r2SCAN with semicore states run on amorphous InGaZnO4 (cooled at 3 K/ps), O atom (bonded to 3 In and 1 Ga at 1.98 to 2.34 Å), defect-free, quenched sample 5 (remark: such values missed their lab check; a learned potential made the glass) finished: C_Q (e²qQ/h) of ¹⁷O = -2.74 MHz